compound	space group	theory	result
Ba2LuOsO6	Fm-3m	DFT-r2SCAN	n(Os 5d) per atom summed over filled states 5.2; barycentre of the filled part of the Os 5d band referenced to the valence band edge Ev -4.52 eV; n(O 2p) per atom summed over filled states 5.0; barycentre of the filled part of the O 2p band referenced to the valence band edge Ev -3.55 eV
Ga₂Pd₄HfSc	P6̄m2, hexagonal	DFT-r2SCAN	ε2 at 3 eV excluding the intraband (Drude) term 15; ε2 at 5 eV excluding the intraband (Drude) term 8.6
MoNbTa₃S₁₀	R3m, rhombohedral	r2SCAN+rVV10	Ta 5d PDOS at EF (states/eV/Ta atom) 0.30; Nb 4d PDOS at EF (states/eV/Nb atom) 0.35; Mo 4d PDOS at EF (states/eV/Mo atom) 0.082; S 3p PDOS at EF (states/eV/S atom) 0.037
Ca2Pt2Cu	Immm	DFT-r2SCAN	density of states at the Fermi level 0.33 per eV per atom
Cs₂TeO₄	Pnma, orthorhombic	DFT-r2SCAN	a-axis hole effective mass 8.4 m₀; hole effective mass along the b axis 23 m₀; mh* (∥ c) 41 m₀
Pd₃CaO₄	Pm3̄n, cubic	DFT-r2SCAN	bulk modulus B0 184 GPa
LaY2Ni3In3	Amm2	DFT-r2SCAN	spectral extent of optical hyperbolicity 0.00 eV; avg. Im ε_inter for λ from 800 to 2500 nm 30
BiPdBaSb	Cmcm, orthorhombic	r2SCAN+rVV10	ρλ along the worst axis 59.8 ×10⁻¹⁶ Ω m²
Sc₆GeAs₃P₂	C2/m, monoclinic	DFT-r2SCAN	average QTAIM charge of Sc 1.66 e; average QTAIM charge of Ge -1.57 e; average QTAIM charge of As -1.63 e; average QTAIM charge of P -1.75 e
CrMnY₂O₆	P2₁/c, monoclinic	r2SCAN+U	46 component of the elastic stiffness tensor in Voigt notation 1.4 GPa
Ti₆Bi₇SrO₂₄	P1, triclinic	DFT-r2SCAN	K/G 1.59; longitudinal sound velocity 4.64 km s⁻¹; shear sound velocity 2.71 km s⁻¹; average sound speed v_avg 3.01 km s⁻¹; Debye temperature 382 K; minimal lattice thermal conductivity (k_min) 1.0 W/(m K)
Ni₉Sc₅Si₇	P6̄, hexagonal	DFT-r2SCAN	calculated bandgap 0.00 eV
NiMn2V3(PO4)6	R3	r2SCAN+U shifted to the HSE06 gap	calculated optical absorption onset relative to Eg 0.01 eV; photon energy at which the direct absorption coefficient reaches 10 μm⁻¹ 2.74 eV; absorption coefficient at 589 nm from direct transitions 0.00 per μm; limiting efficiency of a 0.5-micrometre-thick solar cell based on the direct absorption spectrum 10.4 %
GaLaSr₂Se₅	Cmc2₁, orthorhombic	r2SCAN+rVV10	n(La 5d) per atom summed over filled states 1.8; n(La 4f) per atom summed over filled states 0.2; barycentre of the filled part of the La 4f band referenced to the valence band edge Ev -0.94 eV; n(Ga 4s) per atom summed over filled states 1.0; barycentre of the filled part of the Ga 4s band referenced to the valence band edge Ev -6.83 eV; n(Ga 4p) per atom summed over filled states 1.8
TcBr₂	C2/m, monoclinic	r2SCAN+rVV10	technetium electric field gradient (Vzz) 35.1 ×10²¹ V/m²; ηQ(Tc) 0.08; abs(CQ) for Tc 109 MHz; highest ν_NQR(Tc) 18.2 MHz
Fe₃MgSr₄O₁₂	Im3̄m, cubic	DFT-r2SCAN	site-averaged Fe spin moment (incl. induced contributions) 3.48 Bohr magnetons